Simulation summary

| crystal | symmetry | case | method | remark | result |
|---|---|---|---|---|---|
| LiFeSi2O6 | P-4 | - | r²SCAN+U | - | magnetization M 0.00 μ_B/atom |
| CaPb(CN2)2 | R-3m | - | DD-RSH-CAM with spin-orbit coupling | - | calculated smallest vertical gap relative to the band gap Eg, both from DD-RSH-CAM 0.76 eV |
| Mg2Ag3 | P2/m | - | r2SCAN | - | crystal density 6.87 g/cc; energy relative to the most stable decomposition products 38 meV per atom; cohesion energy 2.55 eV/atom; density of states at the Fermi energy 0.28 per eV per atom |
| AgInI2 | I4/mcm | - | rev-vdW-DF2 | - | heat of formation -0.34 eV/atom |
| Al3BP4 | P63mc | - | r2SCAN | - | crystal density 2.47 g/cc; energy relative to the most stable decomposition products 146 meV per atom; cohesion energy 4.35 eV/atom |
| LaFeSbO6 | P1 | - | r2SCAN | - | volume 13.2 Å³ per atom |
| KNaCuAs | Amm2 | - | r2SCAN | - | volume 24.9 Å³ per atom |
| Cm2NiRu3 | R-3m | - | r2SCAN | the magnetic order is undecided | largest atomic magnetic moment 6.88 μ_B; μ0M 1.46 T; absolute spin polarisation at the Fermi level 14 %; energy change from FM to the most stable non-FM ordering 3 meV per magnetic atom |
| La2Rh3Ir2B4 | Fmmm | - | r2SCAN | - | crystal density 10.65 g/cc; energy relative to the most stable decomposition products -6 meV per atom; cohesion energy 6.54 eV/atom; density of states at the Fermi energy 0.34 per eV per atom |
| Zr2Br3Cl | Pm | - | r²SCAN+rVV10 | - | heat of formation -1.63 eV/atom |
| NdSmN2 | R-3m | - | r²SCAN+rVV10 | - | crystal density 8.08 g/cc; energy relative to the most stable decomposition products 2 meV per atom |
| Ba2Cu(PO4)2 | C2/m | - | r2SCAN | - | crystal density 4.21 g/cc; energy relative to the most stable decomposition products -11 meV per atom; cohesion energy 5.56 eV/atom |
| SrPt2Zn2 | I4/mmm | treated as non-magnetic | r2SCAN | - | G-modulus 28 GPa; elastic modulus 76 GPa |
| LiRuIn2 | Fm-3m | compare: mixture | RPBE against the same mixture | - | ΔE_RPBE vs. competing-phase mixture 64 meV per atom |
| LiGePS | Pca21 | - | r2SCAN | - | crystal density 2.90 g/cc; energy relative to the most stable decomposition products 18 meV per atom; cohesion energy 3.62 eV/atom |
| strontium nickel molybdate | I4/m | - | r²SCAN+U | - | energy lowering from the most stable collinear to a spiral spin structure 0.0 meV per magnetic atom; twist rate of the spin spiral 0 ° per nm; canting angle from collinear alignment of the spin spiral's closest spins that rotate relative to each other 0.00 degrees; proportion of the spin-twist energy penalty cancelled by competing interactions 0.0 % |